crystal  space group  system  method  calculated band gap [eV]
BaScAgS2Se  Cmcm  at 1 GPa  r2SCAN+D3(BJ)-ATM+SOC  1.3
Hg$_{3}$SeTe$_{2}$  P3m1  with the lattice vectors of Cd$_{3}$SeTe$_{2}$  r2SCAN  0.0
In$_{2}$SnTe$_{5}$ (indium tin telluride)  P1  -  PBEsol  0.3
Mg$_{2}$CdPd$_{3}$Zn$_{2}$ intermetallic  Immm  -  HSE06  0.0
AsGa$_{4}$In$_{2}$N$_{4}$Sb  C2  -  HSE06  0.0
CsGeSbI6  P312  -  PBEsol  2.3
Li$_{2}$SrSe$_{2}$ (lithium strontium selenide)  P-3m1  -  DD-PBE0  4.2
C7Ge4Si  P3m1  -  HSE06  0.0
GeRh$_{4}$SiTi$_{2}$  Cmmm  -  HISS  0.0
FTeY  P6$_{3}$mc  -  DSH  2.6
KBr3  P-1  -  HSE06  2.7
Ca$_{4}$N$_{2}$Se  Cmcm  -  DD-r2SCANH  2.2